Computed values

crystal  space group  system  functional  remark  result  observed
HgCdSSe  P3m1  -  r²SCAN  -  formation energy -0.5 eV/atom  -
ordered W0.5Mo0.5C(100) surface  Imm2  4.4 Å film  PBE  -  density of states within about 0.2 eV of the Fermi level 0.690 states/eV per atom  -
Ta2FeMnO8  Cm  -  PBEsol  -  volume 13 Å³/atom  -
NiPt2(0001) surface  P-3m1  6.5 Å film  LDA  doubtful: it includes the strain energy of another functional's geometry  surface energy 1.6 J/m2  -
AlScGa2In4N8  C2  -  LDA  -  computed band gap 1.1 eV  -
wurtzite cadmium selenide(10-10) surface  -  7.5 Å film  WC  -  electron affinity 4.3 eV  CdSe (wurtzite, P63mc): electron affinity = 4.95 eV (300 K)
GeSi2N4  P21/m  C substituting for N (site 1 of 4), 12.5% C  r2SCAN+rVV10  doubtful  net spin moment of the cell 0.111 μB; largest spin moment on one atom 0.053 μB  -
BiSbSeTe2(010) surface  Cm  4.2 Å film  PBE+D3  -  electron affinity 3.3 eV  -
PtSSe  -  P substituting for S in a sheet, 1 in 12  PBEsol  doubtful  work function 5.7 eV  -
ordered CoGe0.5Si0.5(100) surface  P21  9.1 Å film  PW91  doubtful: it includes the strain energy of another functional's geometry  surface energy 1.5 J/m2  -
GaAlSc2O6  R3  -  PBE0  doubtful: it includes the strain energy of another functional's geometry  energy of mixing from ScAlO3 and ScGaO3 in the R3c structure 4.343 meV/atom  -
Al6P3SbAs2  Pm  -  r²SCAN  -  density 3.222 g/cm³; mean distance to the nearest neighbour 2.409 Å; lattice constant a 6.930 Å; lattice constant b 3.998 Å; lattice constant c 9.790 Å; β of the conventional cell 90.02 °  -
magnesium oxide  -  (110)-oriented slab, about 14 Å thick, with Ni for the outermost Mg  LDA  -  work function 5.6 eV  -
BiSbSTe2  R3m  sheet, 3 layers  PBEsol+D3  doubtful  electron affinity 4.5 eV  -
indium monoselenide  R3m  isolated sheet, 1 layer  r2SCAN+rVV10  -  ionization energy 6.3 eV  -
B20 cobalt monogermanide(001) surface  P213  9.3 Å film  LDA  doubtful: it includes the strain energy of another functional's geometry  surface energy 1.8 J/m2  -
AlNi2Sb(100) surface  Pmn21  5.8 Å film  PBE  -  work function 4.7 eV  -
ordered GaSe0.5S0.5  C2/m  isolated sheet, 2 layers  r2SCAN+rVV10  -  mean electron effective mass 0.18 m_e  -
rhombohedral bismuth selenide  -  isolated sheet, 1 layer  PBEsol+D3  -  ionization energy 5.9 eV  -
Mo4W3  R3m  -  PBEsol  doubtful  density of states within about 0.4 eV of the Fermi level 0.567 states/eV per atom  -
Mo2W(110) surface  I4/mmm  6.6 Å film  PBEsol  -  mean distance to the nearest neighbour 2.649 Å; distance between the film's outermost nuclei 4.310 Å; shortest distance between two atoms 2.637 Å  -
TiSi2-type titanium digermanide(100) surface  -  3.7 Å film  r²SCAN  -  work function 4.2 eV  -
HfSeTe  -  Bi_{Te} in a sheet, 1 in 12  PET-OMat-S (machine-learned potential)  -  substitution energy 1.7 eV  -
ordered Zr0.5Ti0.5N(11-20) surface  P-6m2  4.6 Å film  PBE  -  mean distance to the nearest neighbour 2.021 Å; distance between the film's outermost nuclei 3.042 Å; shortest distance between two atoms 1.932 Å  -
InCsI2  P-3m1  -  PBEsol  -  mean electron effective mass 0.39 m_e  -
MgHf2N3I  P4/mmm  (110) surface, 4.5 Å film  PBE  -  mean distance to the nearest neighbour 2.223 Å; distance between the film's outermost nuclei 3.952 Å; shortest distance between two atoms 1.999 Å  -
Al2NaKTe4  I422  -  PBE  -  volume 32 Å³/atom  -
TaMoN2  P3m1  -  r²SCAN  -  density of states within about 0.2 eV of the Fermi level 0.596 states/eV per atom; mean Fermi velocity 3.047 10⁵ m/s  -
ordered Mg0.5Zn0.5Te  P3m1  neutral V_{Zn}, 36-atom cell, from the pure elements  PBEsol  -  formation energy 2.6 eV  -
InBiSe3  C2/m  isolated sheet, 2 layers  LDA  -  electron affinity 5.4 eV  -
Si2N2O  Cmc21  Ge substituting for N, 1 in 16  PBE  -  computed widest gap near the Fermi level 2.606 eV; computed gap between filled and empty levels 0.909 eV  -
iron(II,III) oxide  I41/amd  Ga_{Fe} (4-fold site), 1 in 12  RPBE  not the ground state  density of states within about 0.4 eV of the Fermi level 0.757 states/eV per atom; spin polarisation near the Fermi level -46.14 %; net spin moment of the cell 50.84 μB; largest spin moment on one atom 3.850 μB  -